First-principles data

[r2SCAN + spin-orbit coupling] TiP4O12 in Pbcn: magnitude of the valence-band spin splitting = 0.00 meV, coefficient α of the SOC-induced valence-band spin splitting = 0.00 eV Å, spin-splitting energy ΔE (CB) = 0.00 meV, k-linear conduction-band spin-splitting coefficient = 0.00 eV Å
[r2SCAN meta-GGA] Sr8CuGa2 in No. 12: magnetization M = 0.0 μ_B/atom